1. (20-1)-oriented Cr<sub>2</sub>VTe<sub>4</sub> surface (C2/m), outermost layer Te, subsurface Cr, Te and V: r2SCAN outward displacement of the outermost Te atoms relative to the slab centre 0.04 Å